Computed values

Compound  Symmetry  Method  Remark  Result
trigonal Br6GaGeRb  P312  LAK  -  energy of formation -1.2 eV per atom
cubic Ba2O6SnZr  Fm-3m  r2SCAN  without LO-TO splitting  top optical phonon 778 cm⁻¹